| Crystal | Symmetry | Case | Functional | Remark | Result |
|---|---|---|---|---|---|
| zirconium digermanide (ZrGe2) | P6222, #180 | - | r2SCAN meta-GGA | - | bulk modulus B 121 GPa |
| GdAgOSe | P4/nmm, #129 | - | PBEsol+U | - | total magnetic moment per atom 1.75 μ_B/atom |
| Al3BAs3Sb | Amm2, #38 | - | DFT (PBEsol) | - | atomic volume 21.8 Å3/atom |
| LaScAl2O6 | P4/mmm, #123 | under +1.5% shear between [100] and [001] | DFT (PBEsol) | - | harmonic mean of the directional hole effective masses 0.767 m0; strain energy 0.910 meV/atom; τ 1.924 GPa |
| HfZr2Pt4Ge4 | Immm | - | PET-OMat-S (machine-learned potential) | without LO-TO splitting | highest-frequency Γ mode without LO–TO splitting 282 cm⁻¹ |
| CrRh2In | I4/mmm, #139 | - | DFT (PBEsol) | - | formation enthalpy -0.15 eV/atom |
| VIrCoGa | F-43m, #216 | - | SevenNet-l3i5 (machine-learned potential) | - | formation enthalpy -0.38 eV/atom |
| hcp yttrium | - | - | DFT-LDA | - | near-Fermi-level density of states (DOS, window half-width ≈ 0.4 eV) 1.625 states/eV per atom |